Calculated properties

r2SCAN+D3(BJ) run on IrNiSe4 (#12), isolated sheet, 3-layer finished: mean distance to the nearest neighbour = 2.408 Å, height between the outermost atoms = 12.72 Å, mean spacing of the layers = 5.041 Å
r2SCAN run on PdSnS(001) slab (#198), 9.2 Å thin film finished: mean distance to the nearest neighbour = 2.417 Å, distance between the film's outermost nuclei = 7.423 Å, shortest distance between two atoms = 2.309 Å
HSE06 run on SrNbNO2 (I4cm), (100) surface, 11.1 Å film finished: mean distance to the nearest neighbour = 2.002 Å, distance between the film's outermost nuclei = 10.25 Å, shortest distance between two atoms = 1.808 Å
r2SCAN run on Pb2CdTe3(001) slab (#71), 13.2 Å thin film finished: mean distance to the nearest neighbour = 3.002 Å, distance between the film's outermost nuclei = 10.96 Å, shortest distance between two atoms = 2.845 Å